NiAs-type TeZr in P6_3/mmc was studied in DFT-LDA (remark: doubtful: it includes the strain energy of another functional's geometry), where its total energy with respect to the I41md structure equals 41.18 meV atom⁻¹.